Computed values

Calculations on a 2D sheet of ClZr with DFT-r2SCAN yield a work function Φ of 3.75 eV.